* chlorine substituting for oxygen in amorphous indium gallium oxide with In:Ga = 1:1, at an O site originally bonded to Ga at 2.02 Å, In at 2.09 Å, In at 2.17 Å, In at 2.33 Å: DD-PBE0 (remark: a learned potential made the glass; not checked against measurements; one site in one model; the ion has left its site, so it's more like an interstitial near a neutral vacancy) (+/-) CTL below the CBM 0.28 eV
* interstitial O₂ in amorphous InGaZnO_x (In:Ga:Zn = 3:1:2), at a site beside a void where it rests at charge 0 as a triplet O2 molecule, with O bonded to no metal, and O bonded to no metal: DD-PBE0 (remark: a learned potential made the glass; not checked against measurements, and a related check on crystals missed; one site in one model) (0/-) CTL below the CBM 0.26 eV
* nitrogen substituting for oxygen in amorphous indium zinc oxide with In:Zn = 1:3, at an O site originally bonded to Zn at 1.92 Å, Zn at 2.15 Å, In at 2.17 Å, In at 2.43 Å: hybrid DFT (HSE06) (remark: a learned potential made the glass; not checked against measurements, and a related check on crystals missed; a single hole may be bound too weakly; one site in one model; includes a lasting rearrangement of the glass) (+/0) CTL below the CBM 0.55 eV, (0/-) CTL below the CBM 0.97 eV, (+/0) CTL above the VBM 1.52 eV, (0/-) CTL above the VBM 1.11 eV
* B on N's site beside a vacancy of N in free-standing monolayer h-BN: r2SCAN+rVV10 (remark: the conduction band edge is a weakly bound state; such values missed their lab check) (+/0) CTL below the CBM 4.59 eV, (0/-) CTL below the CBM 1.71 eV